First-principles data

DFT-HSE06 gives C on Si's site near the interface of nitrided SiO2 on 4H-SiC(11-20) (0.9 Å into the 4H-SiC from interface 2, at a site bonded to 1 C + 2 N + 1 O) (remark: one site in one model; this method missed its lab check) an isotropic C-13 hyperfine coupling of the atom with the most spin (charge state +1) of 83.8 MHz.